Simulation summary

Within HSE, the (001) surface of YAgSe2 [P212121] (13.6 Å film) is found to have a surface energy γ of 0.5 J m-2.

The (0 0 1) face of orthorhombic perovskite scandium chromite (5.0-Å-thick slab) was studied in GGA-PBEsol (remark: not the ground state), where its VBM depth below vacuum equals 4.5 eV.

Within LDA, NbRhNi [Amm2] is found to have a ΔE$_f$ of -0.3 eV atom⁻¹.

The (1 0 0) face of In$_2$AlAsSb$_2$ [I$\bar{4}$m2] (8.8-Å-thick slab) was studied in PBEsol+D3(BJ) (remark: doubtful: it includes the strain energy of another functional's geometry), where its surface energy γ equals 0.8 J m-2.